1. porous organosilicate glass (SiCOH) with two methyl groups to three Si (modelled as Si27C18O45H54), reaction Si-O + NH3 → Si-NH2 + H-O of one molecule with one Si-O bond, at one 1.64 Å bond picked for a low transition state, with the attacked Si bonded to 3 O and 1 C, and the leaving O to 2 Si at an angle of 128° to the bond: r2SCAN+rVV10 (remark: barely checked against measurements; the glass is a bond-switching model; probably about 0.2 eV too low, to judge by coupled cluster on molecules) barrier height ΔE‡ relative to the infinitely separated molecule and glass 0.95 eV, activation energy relative to the molecule's lowest-energy state next to the bond 1.10 eV
2. C_Sn in free-standing monolayer 1T-SnS₂: HSE06 (remark: such sites, shapes and spins missed their lab check) spin magnetic moment per supercell, charge state -2 0.0 μ_B, nearest-neighbor distance of the C atom (to S) in the -2 charge state 1.71 Å, C Bader charge, charge state -2 -0.53 e
3. wet-etch step in which aqueous OH⁻ breaks the Si-O bond of the SiO₂ cluster model Si(OH)₃-OSiH₃, with 2 extra explicit water molecules and 1 M etchant, via an associative route: ωB97M-V/SMD//B3LYP-D4 (remark: this method missed its lab check) activation free energy at 25 °C (largest rise from the reactants or any earlier minimum) 49.3 kJ/mol, log10 of the per-bond transition state theory rate in s⁻¹ at 25 °C in 1 M etchant 4.2, per-bond log_10(k_TST/L mol⁻¹ s⁻¹) at 25 °C in the dilute limit 8.6
4. P63mc phase of ZnO incorporating 1.2×10²¹ La atoms per cm³ in place of 2.78% of its Zn atoms, periodic charge-neutral doping, pristine r2SCAN lattice constants, SOC not included: HSE06 on r2SCAN geometries (remark: not checked against measurements) E_F relative to the CB edge (undoped host, equal number of excess electrons, jellium countercharge) 1.214 eV
5. hydroxylated monoclinic HfO2(-111), with 2.3 terminal OH and 2.3 bridging OH per nm², surface O atom (bonded to 3 Hf, and to Hf of the adsorbate; 1.1 Å below the adsorbate-free surface's top heavy atom) beside intact adsorbed Hf(NMe2)4, coverage 0.76 per nm²: HSE06 ΔSCF on r2SCAN+rVV10 geometries (remark: its lab check passed, but had no case like this; at best metastable, as a reacted form is lower) O 1s core-electron binding energy (CEBE) from the adsorbate-free substrate's vacuum level on a scale anchored to one measured line 535.19 eV, O 1s relative binding energy (substrate line set to zero) -0.01 eV
6. amorphous Si₃N₄ surface with 4.3 NH₂ nm⁻² and 4.3 NH nm⁻², reaction [C2F3O2]* + MoCl5 → Cl* + [C2F3O2]MoCl4 at a full inhibitor layer of CF3COOH (bound by CF3COOH + NH2* → C2O2F3* + NH3; 3.4 per nm²), less one molecule per cell,, supercell area 1.16 nm², p_gas = 10 Pa: transition-state theory on HSE06-D3(BJ)//r2SCAN+rVV10 (remark: not checked against measurements; its edge-sharing tetrahedra may be unusually reactive; one patch of a glass that a learned potential made; the slab has a lower form; with estimated vibrations) log₁₀ of the net reaction rate per surface site (s⁻¹) at 250 °C, side reactions ignored -15.7, log₁₀ of the net reaction rate per surface site (s⁻¹) at 400 °C, side reactions ignored -12.5, log₁₀ of the net reaction rate per surface site (s⁻¹) at 550 °C, side reactions ignored -10.3
7. pristine p(2×2)-reconstructed Si(100) with buckled dimers, Mo atom (in Cl2MoO; bonded to O and 2 Cl, and to Si of the surface) of reacted MoOCl4 (split into Cl2MoO (on Si) and 2 × Cl (on Si)), at a coverage of 0.85/nm²: PBEsol ΔSCF on r2SCAN+rVV10 geometries (remark: not checked against measurements; other products may be lower; less sure, as electrons probably drifted into a level that the hole pulls down; less sure for a transition metal in a compound) Mo 3d5/2 BE relative to that of Mo coordinated to O and 4 Cl in MoOCl₄ vapor -5.51 eV
8. an isolated pair of neutral Cr and Y atoms, lowest electronic state found, relative to the separate atoms: scalar-relativistic Hartree-Fock (remark: not checked against measurements) E_int at R = 0.6 Å 893.5 eV, E_int at R = 0.7 Å 529.4 eV, E_int at R = 0.8 Å 313.2 eV, E_int at R = 0.9 Å 188.3 eV, E_int at R = 1 Å 118.7 eV, E_int at R = 1.1 Å 76.05 eV
9. a-Al₂O₃ with an OH site density of 7.2 sites/nm², reaction W(CO)6 → W(CO)5* + CO at a full inhibitor layer of (dimethylamino)trimethylsilane (bound by SiMe3(NMe2) + H* → SiC3H9* + C2H7N; 2.7 per nm²), supercell area 1.11 nm², p_gas = 10 Pa: transition-state theory on r2SCAN+rVV10 (remark: not checked against measurements; one patch of a glass that a learned potential made; the slab has a lower form; with estimated vibrations) activation energy for reaction out of the adsorbed state from the Arrhenius equation at 250 °C 2.86 eV, log10 of the frequency factor for reaction of the adsorbed molecule in s⁻¹ at 250 °C 12.1, log10(k/s⁻¹) from the adsorbed state at 250 °C -15.4, log k_b (base 10, backward reaction, s⁻¹) at 250 °C 9.9, log10 of the reactive sticking probability at 250 °C -27.0
10. borophosphosilicate glass (BPSG) with 3 B and 2 P atoms per 14 Si atoms (Si₂₈B₆P₄O₇₅ cell), reaction P-O + NH3 → P-NH2 + H-O of one molecule with one P-O bond, at one 1.58 Å bond picked for a low transition state and for a low product, with the attacked P bonded to 4 O, and the leaving O to 1 P and 1 Si at an angle of 122° to the bond: PBE0-D3(BJ) on r2SCAN+rVV10 geometries (remark: barely checked against measurements; the glass is a bond-switching model; other bonds change too; probably about 0.2 eV too low, to judge by coupled cluster on molecules; includes the molecule's move from another atom, where it may react more easily) activation energy relative to the molecule's lowest-energy state next to the bond 2.01 eV
11. amorphous SiO₂ with a surface OH concentration of 4.1 × 10¹⁴ cm⁻², etch step (*O)3Si(OH) + HCl(g) → (*O)2SiCl(OH) + *OH (HCl breaking the Si-O back bond), Si site with initial Si–O bond lengths of 1.59, 1.61, 1.64 and 1.65 Å, cell area 1.45 nm²: r2SCAN+rVV10 (remark: one patch of a glass that a learned potential made; one site of one small amorphous model; the surface is metastable, as it has a lower form) change in zero-point energy from the adsorbed state to the transition state 0.04 eV, ZPE correction to the transition-state energy (vs. separated reactants) 0.10 eV, zero-point energy change upon adsorption prior to reaction 0.06 eV, ZPVE correction to ΔE_rxn (product relative to separated reactants) 0.13 eV
12. electron-induced cleavage of a free GaCl₃(OH₂) molecule into neutral GaCl₃, the H₂O⁺ fragment ion and 2 outgoing electrons: r2SCAN-D4//ωB97X-D3(BJ) (remark: not checked against measurements) thermochemical threshold E_th(0 K) 13.18 eV
13. R3c LiTaO₃ with a 180° domain wall on (11-20), Y-wall, c-plane biaxial strain -2%: HSE06 on r2SCAN+rVV10 geometries (remark: not checked against measurements) domain wall energy per unit area 82.3 mJ/m², ΔE‡ for a one-step displacement of the whole domain wall, per wall area 27.2 mJ/m²
14. OH-terminated AlN(0001) with H₂O replacing OH on one in four of the top Al atoms, surface O atom (bonded to H and Al; accepting an H bond from O, donating an H bond to Cl; level with the adsorbate-free surface's top heavy atom) beside intact adsorbed HfCl4, at a coverage of 1.00/nm²: r2SCAN+rVV10 (remark: the slab has an unscreened polarization field; the surface is metastable, as it has a lower form; at best metastable, as a reacted form is lower; a bond of the surface opens) d_O-H 0.97 Å, d_O-Al 1.75 Å, hydrogen-bond distance to the H of the donor O–H group 1.51 Å, donated H-bond length (H···Cl) 2.32 Å
15. NbAl₃ (niobium trialuminide) (space group I4/mmm), hydrogen interstitial defect, H₂ partial pressure of 1 bar, provided no compound precipitates: r²SCAN (remark: not checked against measurements) log10 of the hydrogen solubility (atoms per host atom) at 100 °C -10.2, log10 of the hydrogen solubility (atoms per host atom) at 400 °C -7.3, log10 of the hydrogen solubility (atoms per host atom) at 800 °C -5.9
16. bare Ru(0001), reaction Ru(EtCp)(dmpd) → C14H19Ru* + H* (by C-H scission; Ru(EtCp)(dmpd) = (2,4-dimethylpentadienyl)(ethylcyclopentadienyl)ruthenium) at a full inhibitor layer of (dimethylamino)trimethylsilane (bound by SiMe3(NMe2) → SiC5H14N* + ½ H2; 1.9 per nm²), 1.57 nm² cell: optB88-vdW//r2SCAN+rVV10 (remark: not checked against measurements; the inhibitors move aside, over an unknown barrier) E_TS − E(separated reactants) 0.39 eV, barrier height measured from the adsorbed state 1.23 eV, transition-state destabilization by the inhibitor (positive if raised), inhibited minus uninhibited surface at their respective best sites 1.43 eV, reaction energy before product desorption, relative to the separated reactants -0.89 eV
17. rutile germanium oxide (space group P4₂/mnm), aluminum interstitial defect: DD-RSH-CAM (remark: this charge state isn't settled) closest aluminum–oxygen distance, charge state +3 1.74 Å
18. a-In-Ga-O (cation ratio In:Ga = 1:1), In atom (bonded to 6 O; 2.71 Å from the defect) at interstitial H (charge -1; as a hydroxyl; nearest metals In at 2.6 Å, In at 2.7 Å, Ga at 2.8 Å, In at 2.8 Å and In at 3.0 Å): HSE06 on r2SCAN geometries (remark: such values missed their lab check, which had only other elements; a learned potential made the glass; the structure isn't a minimum in HSE06; metals trap two of the electrons, and in HSE06 such forms are almost never as stable as charge +1; includes a lasting rearrangement of the glass; the sign means little, as η is near 1) quadrupole coupling constant C_Q of ¹¹⁵In 238 MHz
19. H loss from SiHOCH(CH₂N(CH₃)₂)(CH₃)* to give SiOCH(CH₂N(CH₃)₂)(CH₃)* + H* on the Ni-terminated (100) facet of δ-Ni₂Si (axis order b < a < c): RPBE//rev-vdW-DF2 (remark: not checked against measurements) reaction energy with each species adsorbed separately -0.21 eV
20. amorphous In-Ga-Zn oxide (In:Ga:Zn = 2:1:2), O atom (neighbours Zn at 2.05 Å (which has 4 O), In at 2.16 Å (5 O), In at 2.28 Å (5 O), In at 2.38 Å (5 O); 2.35 Å from the defect) with the most spin in its sphere at interstitial H (charge 0; as H on metal; nearest metals Zn at 1.7 Å, In at 2.0 Å, Zn at 3.1 Å, In at 3.2 Å and Ga at 3.3 Å): r²SCAN (remark: a learned potential made the glass; the structure isn't a minimum in HSE06; this form is never the stable one in HSE06) N_s↑ − N_s↓ in the atom's PAW sphere 0.004 electrons, p component of the local spin magnetization in the PAW sphere 0.177 electrons
21. AlN (wurtzite), Zn content 16.7% and Ti content 16.7% of cation sites, zero pressure, single Al₃₂Zn₈Ti₈N₄₈ SQS realization, lowest switching path found with all atoms free to move independently, 48 f.u.: r2SCAN+rVV10 (remark: not checked against measurements) ferroelectric switching barrier 86.8 meV per formula unit
22. Sn–O bond cleavage in Sn(OH)₃-OSn(OH)₃ (a cluster model of SnO₂) by HF in aqueous solution, plus 2 explicit H2O, etchant conc. 1 M, route beginning with attachment of the incoming group to the metal: PBE0-D3(BJ)/SMD//B3LYP-D4 (remark: this method missed its lab check; the metal has fewer neighbors than in many solids, so may react far more easily than its film; the metal may hold too few waters; ωB97M-V's barriers on metals are below measured ones; forms with a further bridge, which can be much lower, were left out) activation free energy at 25 °C (largest rise from the reactants or any earlier minimum) 39.5 kJ/mol, log10 of the per-bond transition state theory rate in s⁻¹ at 25 °C in 1 M etchant 5.9
23. step MoO₂Br₂* + H* → MoO₂Br* + HBr* on the Si-terminated (112) facet of the tetragonal phase of MoSi₂: harmonic transition-state theory on RPBE//rev-vdW-DF2 (remark: the surface itself rearranges) log10 of the reverse rate constant in s⁻¹ at 300 °C, per site at unit coverages 6.5
24. a-In-Ga-O (cation ratio In:Ga = 3:1), Ga atom (bonded to 4 O at 1.81 to 1.88 Å), sample 3, generated by quenching, no defect introduced: r2SCAN with semicore states (remark: such values missed their lab check; a learned potential made the glass) ⁷¹Ga quadrupolar coupling constant C_Q 21.5 MHz